crystal & symmetry & theory & correlation contribution to the cohesive energy [eV per atom] \\
\hline
AgAlSeS & Pmm2 & derived from AFQMC on cohesion (with the RPA's size correction) & 1.49 \\
CuMg$_2$GaS$_4$ & I$\bar{4}$2m, No. 121 & derived from AFQMC on cohesion (with the RPA's size correction) & 1.38 \\
LiNbO3-type zinc metastannate & R3c, No. 161 & derived from AFQMC on cohesion (with the RPA's size correction) & 1.96 \\
SrCu2GeS4 & I-42m & derived from AFQMC on cohesion (with the RPA's size correction) & 1.71 \\
ordered BeGe$_{0.5}$Si$_{0.5}$N$_2$ & I$\bar{4}$, No. 82 & derived from AFQMC on cohesion (with the RPA's size correction) & 2.01 \\